| Crystal | Symmetry | System | Theory | Lowest optical phonon at the zone centre (negative if imaginary) [cm⁻¹] |
|---|---|---|---|---|
| HfSSe | P3m1 | - | PBE+D3(BJ) | 110.8 |
| InGaPAs | R3m, No. 160 | +1.5% biaxial strain in the (0001) plane | PET-MAD-S 1.6 (machine-learned potential) | 60.71 |
| Mg2Cu5 | I4/mmm, No. 139 | - | PET-MAD-S 1.6 (machine-learned potential) | 100.1 |
| L10 NiCu | - | -2.4% biaxial strain in the (001) plane, other dimensions held | PET-OMat-S (machine-learned potential) | 209.6 |
| Ti3HfCN3 | R3m, No. 160 | - | GFN1-xTB (tight binding) | 96.34 |
| In5P3As2 | R3m | - | DFT-PBE | 34.02 |
| rock-salt HfC | Fm-3m, No. 225 | -2.4% biaxial strain in the (001) plane | DFT-PBE | 387.1 |
| Hf2HgN2 | P4mm, No. 99 | - | PET-OMAD-S (machine-learned potential) | -34.27 |
| rutile SnO2 | P42/mnm, No. 136 | +3.6% biaxial strain in the (001) plane, other dimensions held | DFT-PBEsol | 138.1 |
| TiSi2O6 | C2 | - | DFT-PBE | 71.61 |
| hexagonal MgB2 | - | +3% uniaxial strain along [1-100] | PET-OMAD-S (machine-learned potential) | 308.0 |
| Ru | - | -2.4% biaxial strain in the (10-10) plane, other dimensions held | PET-OMat-S (machine-learned potential) | 209.5 |